We ran r2SCAN ΔSCF on r2SCAN+rVV10 geometries on a surface Ru atom (bonded to 9 Ru, and to Pt of the adsorbate; level with the adsorbate-free surface's top heavy atom; one of 3 alike) beside reacted Pt(MeCp)Me3 (split into C2H6Pt (on Ru), C6H7 (on Ru) and CH3 (on Ru)) on pristine Ru(0001) (surface coverage 0.99 nm⁻²) (remark: its lab check passed, but had no case like this; other products may be lower) and found that its core-level Ru 3d5/2 binding energy (from the Fermi level, calibrated to one measured line) is 279.80 eV, its core-level Ru 3d5/2 binding-energy shift (relative to the substrate's own line) is -0.19 eV, its initial-state part of the Ru 3d5/2 shift (relative to the substrate's own line) is -0.12 eV and its final-state (screening) part of the Ru 3d5/2 shift (relative to the substrate's own line) is -0.07 eV.